Calculated properties

r²SCAN+rVV10 run on a free-standing (111) film of 8 cation layers cut from polar orthorhombic (Pca21) Hf0.5Zr0.5O2, polar axis c, Hf and Zr in alternate planes, with 4 × (O replaced by 2 F) on each face per 45 Å² cell (remark: not checked against measurements) finished: ⟨q_Bader⟩ of cations in cation layer 7 (numbered from the surface that P points to) = 2.68 e, ⟨q_Bader⟩ of cations in cation layer 8 (numbered from the surface that P points to) = 2.73 e